Simulation summary

optB88-vdW//r2SCAN+rVV10 predicts that the reaction Ru(tmm)(CO)3 → Ru(tmm)(CO)2* + CO* (Ru(tmm)(CO)3 = tricarbonyl(trimethylenemethane)ruthenium) at a full inhibitor layer of diethyl sulfide (bound by Et2S → C2H5S* + C2H5*; 2.2 per nm²) on bare (100) face of TiN (1.78 nm² supercell) (remark: not checked against measurements; a higher saddle may lie on the way; an unconfirmed saddle; other bonds change too) has a transition-state energy referenced to the reactants at infinite separation of 0.93 eV, a ΔE‡ (from the adsorbed state) of 1.98 eV and an ETS(inhibited) − ETS(uninhibited), each at its best site of 1.50 eV. HSE06-D3(BJ)//r2SCAN+rVV10 gives the reaction O-[C3H9Si]* + InCp → O-In* + [C3H9Si]C5H5 (InCp = (cyclopentadienyl)indium) at a full inhibitor layer of (dimethylamino)trimethylsilane (bound by SiMe3(NMe2) + H* → SiC3H9* + C2H7N; 2.5 per nm²) on amorphous HfO2 with 6.7 OH/nm² (1.19 nm² supercell) (remark: not checked against measurements; a higher saddle may lie on the way; from a constrained structure, not a true saddle; one patch of a glass that a learned potential made) a transition-state energy referenced to the reactants at infinite separation of 2.08 eV and a ΔE‡ (from the adsorbed state) of 2.83 eV. optB88-vdW//r2SCAN+rVV10 gives the reaction Ru(tmm)(CO)3 → Ru(tmm)(CO)2* + CO (Ru(tmm)(CO)3 = tricarbonyl(trimethylenemethane)ruthenium) at a full inhibitor layer of (dimethylamino)trimethylsilane (bound by SiMe3(NMe2) + H* → SiC3H9* + C2H7N; 2.8 per nm²) on native cobalt oxide, modelled as wurtzite CoO(0001) with 5.7 bridging OH/nm² (1.40 nm² supercell) (remark: not checked against measurements; from a constrained structure, not a true saddle; this method nearly closes the oxide's gap) a transition-state energy referenced to the reactants at infinite separation of 3.07 eV, a ΔE‡ (from the adsorbed state) of 3.57 eV and an ETS(inhibited) − ETS(uninhibited), each at its best site of 2.44 eV. rev-vdW-DF2//r2SCAN+rVV10 gives the reaction [C3H5O]* + HfCl4 → Cl* + [C3H5O]HfCl3 at a full inhibitor layer of acetone (bound by acetone → C3H5O* + ½ H2; 4.7 per nm²) on bare W(110) (1.48 nm² cell) (remark: not checked against measurements; the top may be a constrained point on the way into the layer) a transition-state energy referenced to the reactants at infinite separation of -0.29 eV. r2SCAN+rVV10 gives the reaction Mo(CO)6 → Mo(CO)5* + CO* at a full inhibitor layer of (dimethylamino)dimethyl(octyl)silane (bound by SiMe2(nOct)(NMe2) → SiC12H28N* + ½ H2; 2.6 per nm²) on bare (110) face of molybdenum (1.54 nm² supercell) (remark: not checked against measurements; other bonds change too; the inhibitors move aside, over an unknown barrier; the top may be a constrained point on the way into the layer) a transition-state energy referenced to the reactants at infinite separation of 2.58 eV and an ETS(inhibited) − ETS(uninhibited), each at its best site of 7.90 eV. rev-vdW-DF2//r2SCAN+rVV10 predicts that the reaction [C4H9S]* + Ru(tmm)(CO)3 → [C4H9S]Ru(tmm)(CO)2* + CO (Ru(tmm)(CO)3 = tricarbonyl(trimethylenemethane)ruthenium) at a full inhibitor layer of butanethiol (bound by BuSH → C4H9S* + H*; 0.7 per nm²) on dried a-SiO2 with strained, exposed Si sites and 1.4 free OH/nm² (1.45 nm² supercell) (remark: not checked against measurements; an unconfirmed saddle; one patch of a glass that a learned potential made; the slab has a lower form) has a transition-state energy referenced to the reactants at infinite separation of 1.20 eV. rev-vdW-DF2//r2SCAN+rVV10 predicts that the reaction Ru(EtCp)2 → C14H17Ru* + H* (by C-H scission; Ru(EtCp)2 = bis(ethylcyclopentadienyl)ruthenium) at a full inhibitor layer of octylphosphonic acid (bound by OctPO3H2 → PC8H18O3* + ½ H2; 5.7 per nm²) on bare (0001) face of ruthenium (1.57 nm² supercell) (remark: not checked against measurements; a structure isn't fully relaxed; a surface atom is drawn up, over an unknown barrier; from a constrained structure, not a true saddle) has a transition-state energy referenced to the reactants at infinite separation of 12.34 eV, a ΔE‡ (from the adsorbed state) of 12.80 eV and an ETS(inhibited) − ETS(uninhibited), each at its best site of 14.17 eV. r2SCAN+rVV10 gives the reaction O-[C3H9Si]* + ZnEt2 → O-ZnEt* + [C3H9Si]Et (ZnEt2 = diethylzinc) at a full inhibitor layer of (dimethylamino)trimethylsilane (bound by SiMe3(NMe2) + H* → SiC3H9* + C2H7N; 2.7 per nm²) on amorphous Al2O3 with 7.2 OH/nm² (1.11 nm² supercell) (remark: not checked against measurements; one patch of a glass that a learned potential made; the slab has a lower form) a transition-state energy referenced to the reactants at infinite separation of 1.18 eV, a ΔE‡ (from the adsorbed state) of 1.92 eV, a reaction energy from the separated reactants to the adsorbed products of -0.26 eV and an energy of the separated products relative to the separated reactants of 0.38 eV. optB88-vdW//r2SCAN+rVV10 gives the reaction Ru(EtCp)(NC4H4) → Ru(NC4H4)* + EtCp* (Ru(EtCp)(NC4H4) = (ethylcyclopentadienyl)(pyrrolyl)ruthenium) on uncovered cubic TaN(100) in a distorted form (1.54 nm² supercell) (remark: r2SCAN+rVV10 missed its lab check on barriers; a higher saddle may lie on the way; a structure isn't fully relaxed; crowded by its periodic images; its electronic state is in doubt; the ideal slab's distortion is peculiar to this cell) a transition-state energy referenced to the reactants at infinite separation of -1.85 eV. optB88-vdW//r2SCAN+rVV10 predicts that the reaction O-H* + Hf(NMe2)4 → O-Hf(NMe2)3* + HNMe2 (Hf(NMe2)4 = tetrakis(dimethylamido)hafnium) at a full inhibitor layer of 3-hexyne (bound by hexyne + H* → C6H11*; 2.7 per nm²), less one molecule per cell, on native oxide of molybdenum, modeled as amorphous MoO3 with 4.1 OH per nm² (1.46 nm² supercell) (remark: not checked against measurements; a surface atom is drawn up, over an unknown barrier; from a constrained structure, not a true saddle; one patch of a glass that a learned potential made) has a transition-state energy referenced to the reactants at infinite separation of -1.51 eV. rev-vdW-DF2//r2SCAN+rVV10 gives the reaction Ru(chd)(CO)3 → Ru(chd)(CO)2* + CO* (Ru(chd)(CO)3 = tricarbonyl(1,3-cyclohexadiene)ruthenium) at a full inhibitor layer of acetic acid (bound by AcOH → C2H3O2* + ½ H2; 6.7 per nm²), less one molecule per cell, on bare (111) face of copper (1.48 nm² supercell) (remark: not checked against measurements; an unconfirmed saddle) a transition-state energy referenced to the reactants at infinite separation of 1.27 eV, a ΔE‡ (from the adsorbed state) of 1.81 eV and an ETS(inhibited) − ETS(uninhibited), each at its best site of 1.70 eV. ωB97M-V//r2SCAN+rVV10 gives the reaction Ru(PhEt)* + H2 → Ru(PhEt)(H2) (which leaves the surface, with the co-reactant's H-H bond parted) on amorphous Si3N4 with 4.3 NH2 and 4.3 NH per nm², carrying the product of Ru(PhEt)(Et-chd) → Ru(PhEt)* + Et-chd (1.16 nm² supercell) (remark: not checked against measurements; a higher saddle may lie on the way; a lower path may exist; a spin crossing wasn't calculated; its edge-sharing tetrahedra may be unusually reactive; its electronic state is in doubt; one patch of a glass that a learned potential made; the precursor's own reaction is doubtful; the reference surface relaxed to a lower form; the slab has a lower form; the surface rearranged as it relaxed) a transition-state energy referenced to the reactants at infinite separation of 0.48 eV. rev-vdW-DF2//r2SCAN+rVV10 gives the reaction MoCl5 → MoCl4* + Cl* at a full inhibitor layer of ethanol (bound by EtOH → C2H5O* + ½ H2; 5.4 per nm²) on bare (0001) face of cobalt (1.47 nm² supercell) (remark: not checked against measurements; from a constrained structure, not a true saddle; the top may be a constrained point on the way into the layer) a transition-state energy referenced to the reactants at infinite separation of -1.05 eV.